{"formula": "gas-phase dissociative ionization e⁻ + Hf(OMe)4(PMe3) → Hf(OMe)3(PMe3) + OCH3⁺ (rearranged) + 2 e⁻", "xc": "PBE0-D3(BJ)//ωB97X-D3(BJ)", "remark": "not checked against measurements", "minimum energy thermochemically required for the reaction at 0 K [eV]": 12.14}